Simulation summary

Within r2SCAN ΔSCF on r2SCAN+rVV10 geometries, an O atom (in O2; bonded to O, and to C of the surface) of reacted O3 (split into CH3O (with CH3 from the slab, with no bond to the surface) and O2 (on C and Si)) on a-SiO2 with CH3 bonded to surface Si at 4.1 groups/nm² (coverage 0.69 × 10¹⁴ cm⁻²) (remark: not checked against measurements; one small patch, and a learned potential made the glass; other products may be lower) is found to have an initial-state part of the O 1s shift (relative to O bonded to 2 O in gaseous O3) of -6.54 eV. Within PBE0-D3(BJ)//ωB97X-D3(BJ), gaseous PH(NH2) (name: amidohydridophosphorus) (remark: not checked against measurements; a structure keeps a stray imaginary mode) is found to have an IE_v of 7.60 eV, an AIE of 7.52 eV and an adiabatic electron affinity (AEA) of 0.44 eV. partially Cl-substituted Si(100)-(2×1) with one OH and one H per dimer and all OH on the same side of the row, 2.5 OH nm⁻² exchanged for Cl (A = 1.18 nm² per surface cell) was studied in HSE06//r2SCAN+rVV10 (remark: r2SCAN+rVV10 missed its lab check on level shifts), where its energy of the highest occupied electronic state in the slab's upper half, with the vacuum level at zero equals -5.96 eV and its CBM of the slab's upper half vs. vacuum equals -4.16 eV. Within r2SCAN ΔSCF on r2SCAN+rVV10 geometries, an N atom (in C6H6N; bonded to H and C, and to 2 Cu of the surface) of the adsorbed product of the step aniline → NHPh* + H* (aniline dissociates at a bond to H) on clean Cu(111) surface (coverage 1.14 × 10¹⁴ cm⁻²) (remark: its lab check passed, but had no case like this; the product may have lower forms) is found to have a N 1s binding energy (referenced to the Fermi level, calibrated to one measured line) of 397.85 eV. Within r2SCAN on HSE06 geometries, B on Ga's site next to a vacancy of Ga in wurtzite GaN (space group P63mc) (charge 0, spin 3/2, about C1 symmetry, nucleus: N with 3 Ga at 1.92 to 1.94 Å, 3.91 Å from the atom with the most spin) is found to have a ¹⁴N nuclear quadrupole coupling constant of 3.51 MHz and a local spin population from Voronoi analysis of 0.756 electrons. Carbon replacing nitrogen (C_N) in beta-trisilicon tetranitride (3-coordinate N site, mean N–Si bond length 1.74 Å, spin-only moments 1 μB (charge 0) and 0 μB (charge -1), charge 0 in a higher-lying local minimum) was studied in DFT-HSE06, where its ΔQ in the one-dimensional configuration coordinate diagram (0/-1) equals 0.91 amu^½ Å and its ΔR_max between charge states 0 and -1 equals 0.07 Å. the DEA reaction of an isolated Au(PF3) molecule yielding Au⁻ and neutral PF3 was studied in B2GP-PLYP-D3(BJ)//ωB97X-D3(BJ) (remark: not checked against measurements), where its thermochemical threshold at 0 K equals -1.35 eV. Within scalar-relativistic r2SCAN, a pair of neutral Na and Rb atoms in vacuum (screened-to-unscreened ratio of the internuclear potential, for the lowest state found) (remark: not checked against measurements) is found to have an interatomic screening function at 1.1 Å separation of 0.0106, an interatomic screening function at 1.2 Å separation of 0.00828, an interatomic screening function at 1.3 Å separation of 0.00639, an interatomic screening function at 1.4 Å separation of 0.00487, an interatomic screening function at 1.5 Å separation of 0.00369 and an interatomic screening function at 1.6 Å separation of 0.00278.